Computed values

When BaMoSe4 in I4_1/a is calculated with PBEsol, the min. optical phonon freq. at Γ (imag. as negative) is -29.88 cm^-1.
When InGa3Te3Se in P3m1 (+1.5% (0001) biaxial strain, out-of-plane dimension fixed) is calculated with PET-OMat-S+D3(BJ) (machine-learned potential), the min. optical phonon freq. at Γ (imag. as negative) is 18.04 cm^-1.
We ran r2SCAN+D3(BJ) on PtZnC4N4 in P42/mcm and found that its min. optical phonon freq. at Γ (imag. as negative) is 35.18 cm^-1, its ε_∞ (isotropic average) is 2.708, its polarization-averaged long-wavelength refractive index is 1.646 and its birefringence (n_e − n_o) is 0.149.
When RaAu2Br6 in Immm (keeping the RaAu2Cl6 lattice) is calculated with r²SCAN, the min. optical phonon freq. at Γ (imag. as negative) is -35.07 cm^-1.